Within PBEsol on HSE06 geometries, a defect pair of an In dopant on a Sn site and an Al dopant on a Sn site (In(Sn)–Al(Sn)) in rutile tin dioxide in P42/mnm (charge -1, spin 1/2, about Cs symmetry, nucleus: Sn with 6 O at 2.06 to 2.10 Å, 3.56 Å from the atom with the most spin) (remark: the isotropic part lacks core polarization) is found to have a ¹¹⁹Sn isotropic hyperfine parameter of 45.4 MHz and a ¹¹⁹Sn dipolar hyperfine coupling T (A∥ = a_iso + 2T) of -0.34 MHz. the reaction VOCl3 + HN(CH3)2 → VO(N(CH3)2)Cl2 + HCl in the gas phase was studied in transition-state theory with Eckart tunneling on PW6B95-D3(BJ)//ωB97X-D3(BJ) (remark: the same calculation in ωB97M-V missed its lab check on rates), where its log10(k∞/cm³ molecule⁻¹ s⁻¹) at 100 °C equals -20.0, its log10(k∞/cm³ molecule⁻¹ s⁻¹) at 200 °C equals -18.8, its log10(k∞/cm³ molecule⁻¹ s⁻¹) at 300 °C equals -18.0 and its log10(k∞/cm³ molecule⁻¹ s⁻¹) at 400 °C equals -17.4. An O atom (bonded to 2 In, 1 Ga and 1 Zn; 3.11 Å from the defect) at an O vacancy with one H 3.0 Å away (charge -1; as H on metal; the missing O was bonded to 1 Ga and 2 Zn; the metals nearest to the vacant site are Ga at 1.6 Å, Zn at 1.7 Å, Zn at 2.0 Å, Zn at 3.0 Å and Zn at 3.2 Å) in amorphous oxide with a metal composition of In:Ga:Zn = 5:1:3 was studied in r²SCAN (remark: not checked against measurements; a learned potential made the glass; it may ionize in a larger cell; metals trap two of the electrons, and in HSE06 such forms are almost never as stable as charge +1; without the cell's charged background, about 0.2 eV higher per unit of positive charge; with the core hole its sign may differ), where its initial-state ΔBE(O 1s) vs. the O mean in the defect-free film equals 0.64 eV and its ΔEB(O 1s, initial state) with respect to the same site in the defect-free cell equals -0.15 eV. a Fe adatom on W(100) was studied in transition-state theory on r2SCAN+rVV10 (remark: this method missed its lab check on barriers; the slab's magnetism may be an artefact), where its site-to-site jump frequency per path along the second-easiest direction at 25 °C equals 5.7e-09 s⁻¹, its site-to-site jump frequency per path along the second-easiest direction at 100 °C equals 8.9e-05 s⁻¹, its site-to-site jump frequency per path along the second-easiest direction at 250 °C equals 5.4 s⁻¹ and its site-to-site jump frequency per path along the second-easiest direction at 400 °C equals 2400 s⁻¹. Within GGA-PBEsol, diffusion of the interstitial H along the coincidence interface of Si-terminated NiSi2(111) with N-terminated TiN(111) (7:12 coincidence cell, rotation angle 10.9°, TiN strained by -2.8% and -2.8%) (remark: the same calculation in r2SCAN missed its lab check; an idealized interface) is found to have an E_seg relative to the same defect in bulk NiSi2 (negative = bound) of -1.63 eV. Ru on Ga's site in wurtzite GaN in P63mc (charge 0, spin 1/2, about Cs symmetry, nucleus: Ga with 4 N at 1.93 to 1.96 Å, 6.39 Å from the atom with the most spin, mean of 2 alike) was studied in r2SCAN on HSE06 geometries, where its ⁶⁹Ga nuclear quadrupole coupling eQV_zz/h equals 3.75 MHz and its spin-up minus spin-down electron count in the atom's Voronoi cell equals 0.002 electrons. A neutral N atom on Si's site in Si(110) surface covered with adsorbed chlorine (slab model with a 1.25 nm² lateral cell) was studied in RPBE//r2SCAN+rVV10 (remark: r2SCAN+rVV10 missed its lab check; includes a rearrangement of the surface; includes the strain of a crowded layer; other bonds change too; the dopant has lost some of that site's bonds), where its ΔE_seg from layer 6 to the surface layer, negative when the atom prefers the surface layer equals -0.66 eV. Within r²SCAN, a defect pair of interstitial O and a Ti dopant on a Hf site (O(i)–Ti(Hf)) in polar orthorhombic hafnium oxide in Pca21 (charge +2, at a 3-fold site of O, C1 symmetry, local vibrational mode: the highest of 2, mainly a stretch of O-O) (remark: its lab check passed, but had no case like this) is found to have a change in harmonic vibrational wavenumber when oxygen-18 replaces both oxygen-16 atoms of the defect of -25.8 cm-1 and a Δω_harm (¹⁶O → ¹⁸O, one O at 1.46 Å from the defect O) of -23.1 cm-1. Within HSE, an O vacancy holding one H (charge 0; as H on metal; the missing O was bonded to 3 In; nearest metals In at 2.0 Å, In at 2.3 Å, Zn at 2.8 Å, In at 2.8 Å and Zn at 3.2 Å) in amorphous InZnO_x (In/Zn = 1/1) (remark: not checked against measurements; a learned potential made the glass; it may ionize in a larger cell) is found to have an energy of charge state q minus the mean energy of states q−1 and q+1 (q is never stable when positive) of 1.56 eV. Within DFT-LDA, AgScP2S6 monolayer, CuInP2S6 structure type (undistorted form, cell fixed to the polar phase) (remark: not checked against measurements; it has no polar well) is found to have an energy measured from the polar state of 0.0 meV per 10-atom cell. A defect pair of a Na dopant on a Zn site and a Cu dopant on a Zn site (Na(Zn)–Cu(Zn)) in zinc oxide (most stable configuration of each charge state) was studied in HSE (remark: not checked against measurements), where its change in defect formation energy at -1.5% volumetric strain under hydrostatic deformation, charge state -1, Fermi level at the VBM equals 59 meV, its change in defect formation energy at +1.5% volumetric strain under hydrostatic deformation, charge state -1, Fermi level at the VBM equals -63 meV, its strain-induced shift in formation energy under -2% in-plane biaxial strain on (001), q = -1, EF = E_VBM equals 62 meV, its strain-induced shift in formation energy under +2% in-plane biaxial strain on (001), q = -1, EF = E_VBM equals -136 meV, its ΔE_form (-1% strain, uniaxial stress ∥ [100], q = -1, EF at VBM, most stable orientation) equals -9 meV and its ΔE_form (+1% strain, uniaxial stress ∥ [100], q = -1, EF at VBM, most stable orientation) equals -40 meV. Within CCSD(T)//ωB97X-D3(BJ), gaseous SnCl2(OEt) (name: dichloro(ethoxo)tin) (remark: not checked against measurements) is found to have an ionization energy without geometry relaxation of 9.02 eV, a vertical electron affinity (VEA) of 3.00 eV, an adiabatic electron affinity (EA_a) of 3.86 eV and a vertical photodetachment energy of the anion of 4.48 eV. C on O's site next to Y on Zr's site in HfZrO4 in Pc (polar orthorhombic phase, Hf and Zr in alternate (001) planes, charge 0, spin 1/2, on the O site with 2 Hf and 1 Zr at a mean 2.11 Å, about C1 symmetry, nucleus: O with 2 Zr at 2.03 to 2.11 Å and 1 Hf at 2.24 Å, 2.75 Å from the atom with the most spin) was studied in DD-PBE0 on HSE06 geometries (remark: this charge is never the stable one), where its isotropic hyperfine parameter a for ¹⁷O equals -8.99 MHz, its anisotropic ¹⁷O hyperfine coupling constant b (A∥ = a + 2b) equals -3.39 MHz, its nuclear quadrupole coupling constant of ¹⁷O equals 1.40 MHz and its spin-up minus spin-down electron count in the atom's Voronoi cell equals 0.024 electrons. An interstitial Cl atom (Cl(i)) in ferroelectric lithium tantalate in R3c was studied in r²SCAN (remark: the guest may have taken a host atom's site), where its minimum Cl–O interatomic distance in charge state +5 equals 1.51 Å. One Ne atom in glassy Sc2O3 (at the limiting aperture of a single model cell, centered 2.14 Å from the closest atom of the undeformed glass, with a nearest contact of 2.31 Å from diffusant Ne to network Sc) was studied in r2SCAN+rVV10 (remark: not checked against measurements; a learned potential made the glass; bonds of the glass change; the gas only turns or shifts at the saddle), where its permeation energy barrier ΔE_perm (top of the easiest pathway through the glass, with the free gas as zero) equals 2.58 eV, its migration energy Em (deepest site to the peak of the lowest-barrier path across the glass) equals 1.53 eV and its ZPE correction to the permeation barrier equals 0.04 eV. the gas-phase dissociation SiH(NMe2)⁺ → SiH + NMe2⁺ (rearranged) was studied in ωB97M-V//ωB97X-D3(BJ) (remark: not checked against measurements), where its dissociation energy at 0 K equals 1.76 eV. An O atom (bonded to 2 In and 1 Zn; 3.16 Å from the defect) at an O vacancy (charge +2; the missing O was bonded to 1 In, 1 Ga and 1 Zn; nearest metals In at 2.3 Å, Zn at 2.7 Å, Zn at 2.7 Å, Ga at 3.2 Å and Ga at 3.4 Å) in amorphous oxide with a metal composition of In:Ga:Zn = 4:2:3 was studied in HSE06 on r2SCAN geometries (remark: such values missed their lab check; a learned potential made the glass; includes a lasting rearrangement of the glass), where its ¹⁷O NMR quadrupolar coupling parameter C_Q equals -3.46 MHz. Within HSE06 + one-dimensional multiphonon theory, N on O's site in HfSiO4 in I41/amd (net spin 1 μB at charge +2 and 0 μB at charge +1, in a metastable form at charge +2) (remark: one charge is never the lowest (negative U); the same atoms are lower as another defect; the spin is unsure; such values missed their lab check badly, and real capture can be far faster) is found to have a hole-capture cross section of the +1 charge state at room temperature, direct multiphonon process of 1.1e-18 cm², a hole-capture cross section of the +1 charge state at 150 K, direct multiphonon process of 7.4e-20 cm², a hole-capture cross section of the +1 charge state at 450 K, direct multiphonon process of 3.8e-18 cm², a hole trapping coefficient at room temperature via direct multiphonon emission, trap charge state +1 prior to capture of 6.8e-12 cm³/s and a thermal activation energy of σp near 300 K, hole capture by the defect in charge state +1 of 0.09 eV. Within GGA-PBEsol, the band of the bend of NH bonded to three Al (the 3rd highest in wavenumber of 3 such; 2 modes per cell) at the reacting site after the step N-H* + N-Hf(NH2)3* → (N)2Hf(NH2)2* + NH3 (earlier: HfCl4 binds at N-H and loses Cl as HCl, then NH3 replaces the grafted group's Cl with NH2, releasing HCl (three times)) on AlN(10-10) slab with a single H adsorbed on every top-layer N and a single NH2 on every top-layer Al (computational cell 0.9 nm² in area) (remark: the product may have lower forms) is found to have a harmonic vibrational frequency (intensity-weighted average) of 903 cm-1. the first intermediate in the aqueous cleavage of the Si-C bond of SiF3-CH=CH2 (a cluster model of a low-k film, as made or after a plasma) by OH⁻ (3 further explicit waters, etchant at 1 mol/L, associative path; at this point: adduct) was studied in ωB97M-V/SMD//B3LYP-D4, where its Wiberg bond index of the Si–C bond to the leaving group equals 0.75, its partial charge on the central Si from IAO population analysis equals 1.89 e, its IAO atomic charge on the departing C atom equals -0.61 e and its Si-O Wiberg bond order (new bond) equals 0.68. A (0001)-oriented surface of vanadium aluminum carbide in P63/mmc (MAX-phase structure, 26.2 Å slab, relaxed in the 1×1 cell, cut between atomic planes 2.15 Å apart, with V outermost on one side and Al on the other, on the side cut with V outermost, for the outermost V atom) was studied in r²SCAN (remark: r2SCAN probably overstates the clean faces' magnetism), where its outward displacement from the ideal bulk position equals -0.04 Å, its in-plane displacement from the bulk position equals 0.00 Å, its Bader charge equals 0.96 e, its d_min(V-C) equals 1.974 Å and its local magnetic moment equals 0.36 μ_B. the TiN/o-Hf0.5Zr0.5O2/TiN stack in short circuit ((001)-oriented Pca2_1 film, Ti-terminated (111) electrodes) (8 cation planes thick, ordered alloy, rock-salt TiN strained to fit the film, abrupt single-domain model, polarization counted from cubic fluorite, polarized from bottom to top, with one added O atom between cation planes 7 and 8 from the bottom, one per 79 Å², neutral cell) was studied in LDA on r2SCAN+rVV10 geometries (remark: not checked against measurements; the added atom left the layer that it was put in; the film became distorted at an interface), where its uncorrected E_form of the added O (reference O2, 0 K) equals -4.73 eV. an SnS-type monolayer of SiGeS2 (Si and S above, Ge and S below) (second-lowest form kept from a search in a 2×2 cell, on the polar form's lattice, space group P1) was studied in r2SCAN+rVV10 (remark: not checked against measurements; the gap closes away from the polar form, so it's sensitive to the k-mesh; only roughly relaxed, and may have returned to the polar or another known form), where its energy relative to the polar phase equals -33.00 meV per 4-atom cell. Within DD-PBE0 on HSE06 geometries, a Ni dopant on an Y site (Ni(Y)) in cubic yttrium oxide in Ia-3 (charge 0, spin 1/2, on the Y site with 6 O at a mean 2.28 Å, about Ci symmetry, nucleus: Ni with 4 O at 2.00 Å, part of the defect and with the most spin) (remark: transition-metal guests' couplings missed their lab check; much of the isotropic part may be the PAW potential's error; the orbital term is left out, and may be large) is found to have an A_iso(⁶¹Ni) of 5.92 MHz. aqueous [Ba(HO2)(OH)(H2O)6] (distorted square antiprismatic, singlet, ligand bound by 1 OH, protonated at coordinated O; ligand, in any protonation state: peroxide) was studied in B3LYP-D4/C-PCM with no outer waters, where its highest vibrational wavenumber in the harmonic approximation equals 3843 cm-1. Within r²SCAN, Sn diffusion along the Σ3 (112)[1-10] symmetric tilt grain boundary in bcc Mo (remark: this method missed its lab check) is found to have a segregation energy, E_seg, with respect to the most stable bulk site in Mo (negative for attraction) of -0.26 eV. Within LC-ωPBE-D3(BJ)/SMD//B3LYP-D4, the aqueous cleavage of the In-Sb bond of In(OH)2(H2O)-SbH2 (a cluster model of InSb) by acid hydrolysis with H3O⁺ (3 further explicit waters, etchant at 1 mol/L, hydrolysis) (remark: this method missed its lab check; the metal has fewer neighbors than in many solids, so may react far more easily than its film; the metal may hold too few waters; ωB97M-V's barriers on metals are below measured ones) is found to have a log10 of the per-bond transition state theory rate in s⁻¹ at 25 °C in 1 M etchant of -7.2. Within r2SCAN+rVV10//rev-vdW-DF2, the reaction Cu(dmap)2* → Cu(dmap)* + dmap* on Al-terminated θ-CuAl2(001) precovered with 21.9 Cu per nm² (1.83 nm² cell, dmap: 1-dimethylamino-2-propoxide) (remark: the same calculation in rev-vdW-DF2 missed its lab check on clean surfaces' barriers; the layer has a lower arrangement that the search missed; the saddle has no imaginary mode on a rigid slab; the layer rearranges into a lower form than its reference; the layer is metastable) is found to have an ETS relative to the gas-phase reactant of -4.55 eV. A neutral Y atom on In's site in unpassivated clean InN(10-10) surface (slab model with a 1.61 nm² lateral cell) was studied in rev-vdW-DF2//r2SCAN+rVV10 (remark: r2SCAN+rVV10 missed its lab check), where its ΔE_seg from layer 6 to the surface layer, negative when the atom prefers the surface layer equals -0.27 eV, its segregation energy from the sixth atomic layer to the second atomic layer, negative if favourable equals -0.08 eV, its segregation energy from the sixth atomic layer to the third atomic layer, negative if favourable equals 0.01 eV and its segregation energy from layer 6 to layer 4, negative if favorable equals 0.02 eV. Within r2SCAN ΔSCF on r2SCAN+rVV10 geometries, a Si atom (in H2Si2; bonded to H and Si, and to 4 Ta of the surface; one of 2 alike) of reacted Si2H6 (split into H2Si2 (on Ta) and 4 × H (on Ta)) on Ta(110) (clean surface) (at a coverage of 0.81/nm²) (remark: its lab check passed, but had no case like this; other products may be lower) is found to have a BE(Si 2p3/2) relative to the Fermi edge with single-line experimental calibration of 98.69 eV. A C atom (in C2H6N; bonded to 3 H and N; one of 2 alike) of reacted ZrCp(NMe2)3 (split into C9H17FN2Zr (with F from the slab, with no bond to the surface) and C2H6N (on Si)) on α-cristobalite SiO2(101) with 4.9 F per nm² (coverage 0.61 per nm²) was studied in r2SCAN on r2SCAN+rVV10 geometries (remark: other products may be lower), where its Q_Bader of C (ground state) equals 0.38 e, its Bader charge on C in the core-hole state, including the charge of the hole equals -0.74 e, its ΔN_Bader of the adsorbate (core-hole state minus ground state, overestimates charge transfer) equals 0.09 and its spread of initial-state C 1s binding-energy shifts over like sites (maximum minus minimum) equals 0.24 eV. Within r2SCAN on HSE06 geometries, a defect pair of an interstitial H atom and a N dopant on a P site (H(i)–N(P)) in indium phosphide (charge 0, spin 1/2, about C3v symmetry, nucleus: In with 4 P at 2.55 to 2.56 Å, 4.07 Å from the atom with the most spin, mean of 3 alike) is found to have a spin-up minus spin-down electron count in the atom's Voronoi cell of 0.018 electrons.